## amorphous InGaZnO4 (cooled at 270 K/ps), Zn atom (bonded to 3 O and 1 H; to 4 O without the defect; 1.76 Å from the defect) at an O vacancy holding one H (charge -1; as H on metal; the missing O was bonded to 1 In, 1 Ga and 2 Zn; nearest metals Ga at 1.9 Å, Zn at 2.1 Å, In at 2.3 Å, Ga at 2.4 Å and Zn at 2.5 Å)
LAK on r2SCAN geometries results
remark: such values missed their lab check; a learned potential made the glass; metals trap two of the electrons, and in HSE06 such forms are almost never as stable as charge +1
⁶⁷Zn quadrupole coupling constant (C_Q): -16.1 MHz

## In_3 on clean tetragonal W2N(001) (β-Mo2N structure), lowest heaped or upright form
PBEsol results
remark: the surface is metastable, as it has a lower form
d_min(In-In) in the cluster: 2.84 Å
shortest adsorbate–W(surface) distance: 2.83 Å
Bader net charge on the supported cluster (positive = electron-deficient): -0.05 e
μ_spin(cluster), Hirshfeld: 0.0 μ_B
energy to detach the cluster from the support with its shape held frozen (positive if bound): 6.39 eV

## reaction Ta(N(CH3)2)3(NH2)* → Ta(N(CH3)2)3(NH)* + H* on N-terminated ε-TaN(10-11)
RPBE//rev-vdW-DF2 results
remark: this method puts whole depositions too far uphill
reaction energy with each species adsorbed separately: -1.38 eV

## interstitial O2 molecule in amorphous In-Ga-Zn oxide (In:Ga:Zn = 5:1:3), Fermi level at the conduction band minimum, against O2 gas
r2SCAN results
remark: a learned potential made the glass; not checked against measurements, and a related check on crystals missed; without dispersion
standard deviation of the defect formation energy over void-adjacent sites (q = 0): 0.43 eV
standard deviation of the defect formation energy over void-adjacent sites (q = -1): 0.26 eV
standard deviation of the defect formation energy over void-adjacent sites (q = -2): 0.30 eV

## H-terminated Si(001)-(2×1) with one Sb atom in the nearest equivalent surface site not bonded to the reaction site, reaction H* + H* → H2(g) (recombinative desorption) at neighbouring atoms of two dimers in one row (Si-H and Si-H), no H on Sb, 2.36 nm² cell
RPBE//r2SCAN+rVV10 results
remark: not checked against measurements
E_rxn to fully separated products: 2.09 eV
pre-desorption reaction energy (to adsorbed products): 2.12 eV
product desorption energy: -0.03 eV

## rutile O2Sn, In-on-Sn substitution (In_Sn), in its lowest form at each charge
DD-r2SCAN results
remark: the supercell may bias an open shell's anisotropy; not checked against measurements
lowest principal value of the defect elastic dipole, q = +1, Fermi energy at the valence-band maximum (expansion positive): -0.5 eV
middle of the three eigenvalues of the elastic dipole P, charge state q = +1, Fermi level pinned at the VBM, P > 0 for expansion: 11.1 eV
P1 in the +1 charge state for EF = Ev (elastic dipole principal values ordered P1 ≥ P2 ≥ P3, positive for dilatation of the crystal): 18.7 eV

## Cu2O(100) with 5.6 bridging OH/nm² (model of native copper oxide), reaction O-H* + HfCp(OMe)3 → O-Hf(OMe)3* + CpH (HfCp(OMe)3 = (cyclopentadienyl)trimethoxohafnium), 1.43 nm² cell, gas at 10 Pa
transition-state theory on HSE06-D3(BJ)//r2SCAN+rVV10 results
remark: r2SCAN+rVV10 missed its lab check on sticking probabilities; with estimated vibrations
log10(k/s⁻¹) from the adsorbed state at 250 °C: 5.3

## N-precovered (10.9 nm⁻²), Al-terminated θ-CuAl2(001) with adsorbed Al(CH3)2Cl, 1.46 nm² cell
rev-vdW-DF2 results
remark: this method missed its lab check on clean surfaces; the surface itself rearranges; may include a further rebuilding of the surface; it binds differently on the clean surface
weakening of adsorption relative to the clean surface (positive if weaker): -0.86 eV

## monoclinic O2Zr, F-on-O substitution (F_O), on the 4e site with 3 Zr + 1 O neighbours at a mean 2.21 Å, with the pure elements as reservoirs
r2SCAN with HSE06 band edges results
remark: not checked against measurements
defect formation energy at mid-gap: -1.21 eV
most stable charge state with the Fermi level at midgap: 1 e

## trigonal Li13Sn5 in P-3m1, r2SCAN structure
LAK + Boltzmann transport with a constant mean free path results
remark: not checked against measurements
[ρ(B) − ρ(0)]/ρ(0) (orbital, B ⊥ J, mean of three axes, Bλ = 100 T nm): 1.8 %
[ρ(B) − ρ(0)]/ρ(0) (orbital, B ⊥ J, mean of three axes, Bλ = 1000 T nm): 60 %
longitudinal orbital MR (three-axis average, field × mean free path = 100 T nm): 1.2 %
longitudinal orbital MR (three-axis average, field × mean free path = 1000 T nm): 26 %

## gaseous Y(SMe)2, name: bis(methanethiolato)yttrium
ωB97M-V//ωB97X-D3(BJ) results
remark: not checked against measurements
adiabatic ionisation energy: 5.72 eV

## the fcc Cu(111) / 4 atomic planes of bcc Ta(110) / fcc Cu(111) junction, listed from the bottom up, matched at 14:10:14 surface cells, strained by up to 2.1%, each crystal's close-packed rows turned from the last one's by 9° then 9°, the two leads twinned
r2SCAN results
remark: this method missed its lab check; an idealized interface
adhesion energy per unit area between the Ta and the upper Cu: 3.49 J/m2

## layered hexagonal phase of AlN with a scandium cation fraction of 8.33%, constrained to stay flat, clamped to the wurtzite phase's (0001) plane at +3% biaxial strain, one quasi-random Al44Sc4N48 cell
LDA results
remark: not checked against measurements
a lattice parameter: 3.219 Å
cell parameter c: 4.235 Å

## Ruddlesden-Popper phase Sr2TiO4 with 4 Pb substituted for Sr in a cell of 4 formula units, lowest arrangement found, stress-free, space group P21/m
r2SCAN+rVV10 results
remark: not checked against measurements
relative contribution of O orbitals to the VB edge: 0.76
relative contribution of Pb orbitals to the VB edge: 0.22
fraction of Ti character at the bottom of the conduction band: 0.86
fraction of O character at the bottom of the conduction band: 0.11

## B2(ads) on PtSi(011) (b < a < c setting) with outermost Si layer
rev-vdW-DF2 results
remark: this method missed its lab check
E_f (vs. BH3(g), H2(g)): 0.04 eV

## disordered RuO2 on Ru(0001) with an OH density of 3.8 nm⁻² (ruthenium native-oxide model), full inhibitor layer of bis(dimethylamino)dimethylsilane (bound by SiMe2(NMe2)2 + H* → SiC4H12N* + C2H7N), 1.57 nm² cell, 1.9 molecules per nm²
r2SCAN+rVV10 results
remark: its electronic state is in doubt; one patch of a glass that a learned potential made
surface work function: 4.48 eV

## MoO2Br adsorbed on the Mo/N-terminated (001) surface of β-Mo2N
RPBE//rev-vdW-DF2 results
remark: the same calculation in rev-vdW-DF2 missed its lab check
E_ads (negative if bound): -3.89 eV
energy of formation from Mo(s), HBr(g), H2O(g) and H2(g): -2.66 eV

## V-substituted orthorhombic Pca2_1 HfO2 (V on 12.5% of cation sites) compensated by vacancies on 3.12% of cation sites, stress-free, one quasi-random Hf27V4O64 cell
PBEsol results
remark: not checked against measurements
Hill bulk modulus, BH: 168 GPa
shear modulus (Voigt–Reuss–Hill average): 79 GPa

## Hf(NEtMe)4 adsorbed on Si(111), with one H on each top Si atom, coverage 0.65 per nm², intact
rev-vdW-DF2//r2SCAN+rVV10 results
remark: not checked against measurements
adsorption energy E_ads (negative = exothermic): -0.63 eV

## gas-phase reaction Ru(EtCp)Me(CO)2 + H2 → RuHMe(CO)2 + EtCpH
transition-state theory on ωB97M(2)//PBE0-D3(BJ) results
remark: not checked against measurements; the saddle lies below the separated products; far from the other functionals; oxidative addition wasn't searched
common logarithm of the pseudo-unimolecular rate constant in s⁻¹ at 200 °C with the co-reactant at 100 Pa: -23.1
common logarithm of the pseudo-unimolecular rate constant in s⁻¹ at 300 °C with the co-reactant at 100 Pa: -18.4
common logarithm of the pseudo-unimolecular rate constant in s⁻¹ at 400 °C with the co-reactant at 100 Pa: -15.1

## carbon-doped oxide (SiCOH) with one CH3 for every three Si (amorphous Si30C10O55H30 model), one NH3 molecule, at one cell's lowest site, centred 2.28 Å from the nearest atom of the undisturbed glass, closest contact N to Si 2.06 Å
PBE0-D3(BJ) on r2SCAN+rVV10 geometries results
remark: not checked against measurements; the glass is a bond-switching model
solution energy (relative to the free gas, negative if bound): -0.50 eV

## the reactant complex of the gas-phase abstraction TiCpCl3 + SiH3 → TiCpCl2 + SiH3Cl, doublet
r2SCAN-D4//ωB97X-D3(BJ) results
remark: not checked against measurements
H − H(separated reactants) at 298 K: -4.4 kJ/mol

## neutral Ir atom interacting with a neutral Pt atom in vacuum, lowest electronic state found, head-on collision, by centre-of-mass energy
scalar-relativistic r2SCAN results
remark: not checked against measurements; lacks spin-orbit coupling, which matters here
minimum internuclear distance at a collision energy of 1 eV: 1.829 Å
minimum internuclear distance at a collision energy of 3 eV: 1.770 Å
minimum internuclear distance at a collision energy of 10 eV: 1.647 Å
minimum internuclear distance at a collision energy of 30 eV: 1.472 Å
minimum internuclear distance at a collision energy of 100 eV: 1.236 Å
minimum internuclear distance at a collision energy of 300 eV: 1.011 Å

## ZnO:Zr (P63mc, [Zr] = 2.6×10²¹ cm⁻³, 6.25% of Zn sites), periodic array of neutral dopants, at the undoped r2SCAN lattice, no spin-orbit coupling
LAK on r2SCAN geometries results
remark: not checked against measurements
cell volume times rms matrix element of the dopant potential between conduction states separated by 0.60 Å⁻¹ and lying 1.05 eV from the band edge: 19 eV Å³

## amorphous gallium zinc oxide with an atomic Ga:Zn ratio of 1:2, Zn atom (neighbours O at 1.89, 1.96 and 2.03 Å; nearest metal Zn at 2.86 Å; 1.92 Å from the defect) at an O vacancy (charge +1; the missing O was bonded to 1 Ga and 3 Zn; nearest metals Zn at 1.6 Å, Zn at 1.9 Å, Zn at 2.2 Å, Ga at 3.2 Å and Zn at 3.2 Å)
LAK on r2SCAN geometries results
remark: not checked against measurements; a learned potential made the glass; the isotropic part lacks core polarization; this form is never the stable one in HSE06
isotropic ⁶⁷Zn hyperfine coupling constant: 140 MHz
principal ⁶⁷Zn hyperfine coupling constant of smallest magnitude: 129 MHz
intermediate-magnitude principal value of the ⁶⁷Zn hyperfine tensor: 133 MHz
⁶⁷Zn HFC tensor principal value of greatest magnitude: 157 MHz

## amorphous HfO2 with 6.7 OH per nm², Al atom (bonded to 3 C, and to O of the surface) of intact adsorbed AlEt3, coverage 0.84 per nm²
r2SCAN on r2SCAN+rVV10 geometries results
remark: one small patch, and a learned potential made the glass
net Bader charge of the aluminum atom in the ground state: 2.31 e
Bader charge of Al with the core hole (hole charge included): 2.39 e
Bader electrons gained by the adsorbate upon core-hole creation (overestimates the charge transfer): 0.16

## rutile TiO2, (001) film clamped to the lattice of RuO2, space group P42/mnm, the ideal rutile cell's axes a ≤ b
LDA results
remark: not checked against measurements
unit cell parameter a: 4.430 Å
cell parameter along the b axis: 4.430 Å
unit-cell edge length c: 2.977 Å
formula unit volume Vfu: 29.21 Å³

## an extra Pt atom in amorphous WN, relaxed from the largest voids, mean over sites
PBEsol on r2SCAN geometries results
remark: the same calculation in r2SCAN missed its lab check; a learned potential made the glass; some hops don't start from their lowest state; the glass settled further at some sites; other atoms move most in some hops; single hops understate the barrier to diffusion
single-hop diffusion barrier, easiest hop: 1.71 eV
solution energy at the saddle point of the lowest-barrier hop, relative to bulk Pt: 2.32 eV

## 3C-SiC in F-43m, interstitial As, charge +5, no free-carrier scattering, 1e20 defects/cm³
r2SCAN + T-matrix and Boltzmann transport results
remark: this method missed its lab check on dopants that give free carriers; the defect's scattering is probably a little low
average inverse phonon lifetime due to defects at 2 THz: 0.59 ns⁻¹
average inverse phonon lifetime due to defects at 3 THz: 3.4 ns⁻¹
average inverse phonon lifetime due to defects at 4 THz: 14 ns⁻¹
average inverse phonon lifetime due to defects at 6 THz: 190 ns⁻¹
average inverse phonon lifetime due to defects at 8 THz: 240 ns⁻¹
average inverse phonon lifetime due to defects at 12 THz: 260 ns⁻¹

## perovskite-type CaTiO3, (001) film at +3% biaxial strain, space group Pmn21, pseudocubic axes a ≤ b
LDA results
remark: the same calculation in PBEsol on the r2SCAN+rVV10 structure missed its lab check
ε∞,aa: 5.72
high-frequency dielectric constant along b: 5.72
ε∞ along c: 6.07

## isolated Pt atom on substrate-free 1H-MoS2 single layer with a through-thickness S divacancy, one S atom missing from each face at the same lateral site
r2SCAN+rVV10 results
remark: not checked against measurements
through-sheet diffusion barrier from where the atom lands: 2.71 eV

## hexagonal MoP in P-6m2, freestanding 0.8 nm (0001) film, 5 atomic layers, both faces Mo-terminated, with 5.5 F atoms/nm² adsorbed in an ordered layer on the top face, 300 K, current along [1-100]
PBEsol + non-self-consistent spin-orbit coupling on rescaled r2SCAN geometries results
remark: not checked against measurements
ballistic conductance per unit width: 7.42 G₀/nm
specific ballistic conductance Gb/A: 0.728 ×10¹⁵ S/m²
Sharvin conductance per unit area relative to the bulk value: 1.18
ratio of electrical conductivity to that of the bulk for a common constant relaxation time: 0.510